Calculated properties

At the r2SCAN meta-GGA level, L12 TaRh3 shows a phonon-limited resistivity at room temperature along the most conductive direction (r2SCAN) of 8.40 uOhm cm, a r2SCAN electrical resistivity anisotropy ratio (max/min) of 1, a phonon-limited resistivity at 77 K from the Ziman formula (r2SCAN) of 1.07 uOhm cm, a r2SCAN phonon-limited TCR at room temperature of 0.37 % per K, a r2SCAN Drude scattering time τ at room temperature of 18.3 fs and a plasma energy ħω_p (r2SCAN) of 5.64 eV.
At the r2SCAN meta-GGA level, ThB6 (space group Pm-3m) shows a phonon-limited resistivity at room temperature along the most conductive direction (r2SCAN) of 6.67 uOhm cm.
According to r2SCAN meta-GGA, L12 Zr3Al has a phonon-limited resistivity at room temperature along the most conductive direction (r2SCAN) of 36.51 uOhm cm, a r2SCAN electrical resistivity anisotropy ratio (max/min) of 1, a phonon-limited resistivity at 77 K from the Ziman formula (r2SCAN) of 5.72 uOhm cm, a r2SCAN phonon-limited TCR at room temperature of 0.36 % per K, a r2SCAN Drude scattering time τ at room temperature of 9.5 fs and a plasma energy ħω_p (r2SCAN) of 3.75 eV.
According to r2SCAN meta-GGA, Rh3BeH (space group P4/mmm, tetragonal) has a phonon-limited resistivity at room temperature along the most conductive direction (r2SCAN) of 16.81 uOhm cm, a r2SCAN electrical resistivity anisotropy ratio (max/min) of 1.69, a phonon-limited resistivity at 77 K from the Ziman formula (r2SCAN) of 2.65 uOhm cm, a r2SCAN phonon-limited TCR at room temperature of 0.391 % per K, a r2SCAN Drude scattering time τ at room temperature of 6.6 fs and a plasma energy ħω_p (r2SCAN) of 6.19 eV.